Computed values

GGA-PBEsol predicts that CrRu2ZnGa (No. 59) has a volume of 13 Å³ per atom.